Calculations on orthorhombic LiSr2CuAs2 [#59] with r2SCAN+rVV10 yield an ionisation energy of a hydrogen-like donor of 29.8 meV, a hydrogenic donor radius of 13.0 Å and an effective static dielectric constant seen by a point charge of 17.3. Calculations on InTaO4 [Cmmm] with LDA yield an ionisation energy of a hydrogen-like donor of 11.1 meV, a hydrogenic donor radius of 17.6 Å, a hydrogenic acceptor level depth EA − EV of 37.4 meV, a hydrogenic acceptor radius of 5.1 Å and an effective static dielectric constant seen by a point charge of 39.4.